First-principles data

Compound; Symmetry; Case; Theory; Ionization potential [eV]
CdK2S4Sn (001) surface; I-42m; 16.8 Å thick film; r2SCAN+D3(BJ); 6.14
B2NP (100) surface; Pmn21; 10.0 Å thick film; HISS; 6.06